First-principles data

When the reaction [C4H9S]* + Ru(tmm)(CO)3 → [C4H9S]Ru(tmm)(CO)2* + CO (Ru(tmm)(CO)3 = tricarbonyl(trimethylenemethane)ruthenium) at a full inhibitor layer of butanethiol (bound by BuSH + OH* → C4H9S* + H2O; 3.1 per nm²), less one molecule per cell, on a-Ta2O5 with a surface OH coverage of 4.7 per nm² (1.27 nm² supercell) is calculated with optB88-vdW//r2SCAN+rVV10 (remark: not checked against measurements; one patch of a glass that a learned potential made; the slab has a lower form), the reaction energy (from the separated reactants to the adsorbed products) is 0.36 eV and the reaction energy (from the separated reactants to the separated products) is 0.58 eV.